DFT results

According to r2SCAN+rVV10, a fcc Pt(110)/cubic ZnS(110) stack (remark: this method failed a lab check: work of separation) has a work of separation of 1.92 J/m².
According to r2SCAN+rVV10, Pnnm RuSb2(010) on Cmce Ba2PdF6(100) has a work of separation of 0.36 J/m², a shortest distance across of 2.12 Å and an interface dipole of -0.24 eV.
According to r2SCAN+rVV10, a cubic Mo3Ge(100)/NaTl-type LiGa(100) stack has a work of separation of 2.94 J/m², a shortest distance across of 2.48 Å and a contact potential of 0.29 eV.
At the r2SCAN+rVV10 level, CuPd(110) on top of HfSiO4(100) (remark: this method failed a lab check: a work of adhesion's change between two substrates) shows a work of separation of 1.00 J/m², a work of adhesion (at most twice the metal's surface energy) of 1.00 J/m² and a contact angle of 119 degrees.
At the r2SCAN+rVV10 level, Bi(0001) on top of ZrN(001) shows a work of separation of 0.97 J/m², a work of adhesion (at most twice the metal's surface energy) of 0.62 J/m² and a contact angle of 0 degrees.
At the r2SCAN+rVV10 level, a rhombohedral RbLaSe2(0001)/tetragonal SnO(001) stack shows a work of separation of 0.16 J/m², a shortest distance across of 3.92 Å and an interface dipole of -1.58 eV.
At the r2SCAN+rVV10 level, P63/mmc Ti2GaN(0001) on P-31m Ta2N(0001) shows a work of separation of 6.11 J/m², a shortest distance across of 2.13 Å and a contact potential of 0.00 eV.
According to r2SCAN+rVV10, a bcc Mo(111)/cubic VH2(111) stack has a work of separation of 3.04 J/m², a shortest distance across of 1.86 Å and a contact potential of -0.54 eV.